According to DFT (r2SCAN), cubic K2Pb2O3 (I213) has a mass per unit volume of 5.95 g/cm^3, a formation energy with respect to competing phases of -55 meV atom⁻¹ and an energy of cohesion of 3.69 eV per atom. Experiment gives K2Pb2O3 (I213) a density of 5.98 g/cm³ (cubic).
According to r2SCAN+U, Na4Ni5O10 (P-1) has an O vacancy formation energy E_vac at the surface of 1.92 eV.
At the hybrid DFT (HSE06) level, Ba2Ti3O8 (C2/m) shows a calculated direct gap Eg^dir of 4.36 eV and a calculated band-gap energy (incl. SOC) of 4.31 eV.
According to DFT (r2SCAN), rhombohedral Ce2NiRh3 (R-3m) has a mass per unit volume of 10.41 g/cm^3, a formation energy with respect to competing phases of 3 meV atom⁻¹, an energy of cohesion of 5.50 eV per atom and a N(EF) of 1.40 per eV per atom.
At the G0W0 with the Bethe-Salpeter equation (from r2SCAN) level, L-antimony(III) oxyfluoride shows a lowest direct exciton energy (G0W0+BSE) of 5.13 eV and a calculated electron–hole binding energy counted in the optical gap E_opt of 0.47 eV.
At the DFT (r2SCAN) level, the hexagonal SrAcIn(11-20) surface (P63/mmc) shows an electron work function of 3.08 eV.
At the HSE06, as a correction to r2SCAN+rVV10 level, the rhombohedral CdInPS(01-18) surface (R3m) shows a HSE06 ionization potential of 5.89 eV and a HSE06 electron affinity of the most stable surface of 4.20 eV.
According to r2SCAN+rVV10, the (201) surface of ZrO2 (P42/nmc) has a surface energy γ of 1.57 J/m2. Measurements on ZrO2 (tetragonal, P42/nmc) find a mean surface energy of 0.9 J/m² (powder, nanostructure, surface enthalpy, nanocrystalline, area from XRD crystallite size, oxide melt solution calorimetry).